Calculated properties

compound; space group; theory; result
Rb3CmP2S8; P21; r2SCAN+rVV10; "mean Bader charge (Rb) 0.84 e; mean Bader charge (Cm) 1.89 e; mean Bader charge (P) 1.63 e; mean Bader charge (S) -0.96 e"
AgCu2F6; C2/m; DFT (r2SCAN); "elastic constant (C11) 106 GPa; elastic constant (C12) 79.5 GPa; elastic constant (C13) 60.9 GPa; elastic constant (C22) 128 GPa; elastic constant (C23) 52.3 GPa; elastic constant (C33) 65.8 GPa"